Computed values

According to PET-OMat-S (machine-learned potential), BaSn3S4 in #65 has a Hill shear modulus of 24.63 GPa, a Young's modulus E in the Hill approximation of 63.28 GPa, a Voigt-Reuss-Hill Poisson ratio ν_VRH of 0.285, a longitudinal acoustic velocity (polycrystalline average) of 4.162 km/s, a shear sound speed (polycrystalline) of 2.283 km/s and a Debye temperature from elastic wave velocities of 251.6 K.